Compound, System, Functional, Remark, Segregation energy from the ninth atomic layer to the third atomic layer (between the dimer rows) (negative if favourable) [eV], Segregation energy from the ninth atomic layer to the third atomic layer (under a dimer row) (negative if favourable) [eV], Segregation energy from the ninth atomic layer to the fourth atomic layer (between the dimer rows) (negative if favourable) [eV], Segregation energy from the ninth atomic layer to the fourth atomic layer (under a dimer row) (negative if favourable) [eV], Segregation energy from the ninth atomic layer to the sixth atomic layer (negative if favourable) [eV]
Cl-covered Si(001)-2×1, "neutral N atom on Si's site, 2.36 nm² cell", rev-vdW-DF2//r²SCAN+rVV10, r2SCAN+rVV10 missed its lab check; includes a rearrangement of the surface, 0.19, -0.56, 0.15, -0.28, 0.00